Computed values

Ba3Sn2 [P43212, tetragonal], at 300 K | r²SCAN | lattice thermal conductivity within one 100 nm grain (a) 0.59 W/(m K) | lattice thermal conductivity within one 100 nm grain (b) 0.59 W/(m K) | lattice thermal conductivity within one 100 nm grain (c) 0.56 W/(m K)
TaO2 [I41/a, tetragonal], electron transport | HSE06 + SOC | Seebeck coefficient at 300 K (doping 1e+18 per cm³) -642 μV/K | Seebeck coefficient at 300 K (doping 1e+19 per cm³) -445 μV/K | Seebeck coefficient at 300 K (doping 1e+20 per cm³) -255 μV/K | Seebeck coefficient at 300 K (doping 1e+21 per cm³) -109 μV/K
BaB4Se7 [Pmn21] | r²SCAN | rms displacement at 298 K (Ba, a) 0.115 Å | rms displacement at 298 K (Ba, b) 0.109 Å | rms displacement at 298 K (Ba, c) 0.112 Å | rms displacement at 298 K (B, a) 0.084 Å | rms displacement at 298 K (B, b) 0.084 Å | rms displacement at 298 K (B, c) 0.085 Å
Ca2Ga2Se2S3 [P-3m1, trigonal] | HSE06 | electronic permittivity 5.27 | refractive index 2.30 | birefringence 0.133 | reflectance below the gap 0.155 | electronic polarisability 30.3 Å³ per formula unit
CoTeO3 [Pnma, orthorhombic] | r2SCAN+U and HSE06 | electronic permittivity 4.84 | ionic permittivity 11.3 | refractive index 2.20 | birefringence 0.154 | reflectance below the gap 0.140 | electronic polarisability 8.14 Å³ per formula unit
K2Li3FeO4 [P21/c] | r2SCAN+U | rms displacement along one axis at 298 K (K) 0.120 Å | rms displacement along one axis at 298 K (Li) 0.108 Å | rms displacement along one axis at 298 K (Fe) 0.077 Å | rms displacement along one axis at 298 K (O) 0.096 Å
Gd4Ru6O19 [I23, cubic] | r²SCAN | mean on site force constant (Gd) 106 N/m | mean on site force constant (Ru) 559 N/m | mean on site force constant (O) 209 N/m
Li2SiO3 [Cmc21] | r²SCAN | powder d 0.29 pm/V | largest d with pump and harmonic polarised alike 0.67 pm/V | Miller ratio 0.077 pm/V
Sr2GaGeP [P21/m, monoclinic], electron transport | HSE06 + SOC | Seebeck coefficient at 600 K (doping 1e+18 per cm³) -37 μV/K | Seebeck coefficient at 600 K (doping 1e+19 per cm³) -397 μV/K | Seebeck coefficient at 600 K (doping 1e+20 per cm³) -240 μV/K | Seebeck coefficient at 600 K (doping 1e+21 per cm³) -75 μV/K
BaHfN2 [P4/nmm, tetragonal], electron transport | r2SCAN + SOC | Seebeck coefficient at 600 K (doping 1e+18 per cm³) -527 μV/K | Seebeck coefficient at 600 K (doping 1e+19 per cm³) -329 μV/K | Seebeck coefficient at 600 K (doping 1e+20 per cm³) -143 μV/K | Seebeck coefficient at 600 K (doping 1e+21 per cm³) -58 μV/K
Ag2HgGeTe2S2 [C2, monoclinic] | r2SCAN+rVV10 | mean on site force constant (Ag) 50 N/m | mean on site force constant (Hg) 58 N/m | mean on site force constant (Ge) 193 N/m | mean on site force constant (Te) 110 N/m | mean on site force constant (S) 124 N/m
Sr3La4O9 [R3, rhombohedral] | r²SCAN | highest polar longitudinal frequency 598 cm-1